Calculated properties

GFN1-xTB (tight binding) predicts that NbS$_{2}$Se$_{6}$W$_{3}$ in #8 (-0.8% biaxial strain in the (001) plane) has a strain-induced change in total energy of 0.945 meV atom⁻¹ and an avg. in-plane stress (+ = tension) of -1.122 GPa.